Simulation summary

compound, space group, system, functional, remark, change in formation energy at +2% biaxial strain in the (001) plane (charge 0) [meV]
4H-carborundum, P6_3mc, "O in an interstitial position adjacent to a Si antisite on the C site, global-minimum configuration found for each charge state", HSE, it may have changed its form; not checked against measurements, -1293
rutile SnO2, P42/mnm, "Au on Sn's site, in its lowest form at each charge", HSE, the supercell may bias an open shell's anisotropy; a doubtful electronic state; it may have changed its form; not checked against measurements, -65